First-principles data

[PET-OMat-S (machine-learned potential)] HfNbSi2C4 (No. 156): isotropic shear modulus μ (Hill approximation) = 59.06 GPa, E_VRH = 159.2 GPa, C11 = 297.2 GPa, C12 = 99.21 GPa, C13 = 108.2 GPa, C33 = 350.5 GPa
[rev-vdW-DF2] TaCo2Al5 (I4/mmm), at 6 GPa: average DOS within approximately ±0.2 eV of the Fermi level = 0.185 states/eV per atom
[r²SCAN] K4NaLiB2P4 (No. 8): calculated bandgap = 2.1 eV
[PET-OMAD-S+D3(BJ) (machine-learned potential)] InSb5Te9 (No. 156): softest optical mode frequency at q = 0 (negative if unstable) = 22.24 cm-1
[GGA-PBEsol] Zr2Ta2NbFe (C2/m) (remark: doubtful: the average over energy may be far from the value at the Fermi level itself, and can even change the other way): average DOS within approximately ±0.2 eV of the Fermi level = 0.859 states/eV per atom
[PET-OMat-S (machine-learned potential)] V3C (No. 62): isotropic shear modulus μ (Hill approximation) = 49.11 GPa, E_VRH = 135.9 GPa, Hill-averaged Poisson ratio = 0.384, longitudinal wave velocity of the polycrystalline aggregate = 6.469 km s⁻¹, polycrystalline transverse sound velocity = 2.810 km s⁻¹, Debye characteristic temperature from elastic data = 424.8 K
[GGA-PBEsol] alpha-tungsten monoboride: reflectivity at 589 nm = 63.11 %, refractive index n (λ = 589 nm) = 3.723, extinction coefficient κ (λ = 589 nm) = 4.250, refractive index n (λ = 193 nm) = 2.174, extinction coefficient κ (λ = 193 nm) = 2.588
[GGA-PBEsol] Sr2AlNbO6 (strontium aluminum niobate) (No. 123), P4/mmm site ordering, fraction of unlike pairs = 33%: calculated bandgap = 0.5 eV
[r²SCAN] Zr2TiCo2Si3 (Cmc21), +2% biaxial strain in the (001) plane: cell volume per atom = 15 A^3/atom
[HSE] CdIn2SiO6 (R3), R3 order with 62% unlike pairs: cell volume per atom = 11 A^3/atom
[GGA-PBEsol] SrAu2Al2 (No. 129): cell volume per atom = 21 A^3/atom
[r²SCAN] MoMnIrGe (No. 216) (remark: doubtful): incompressibility = 214 GPa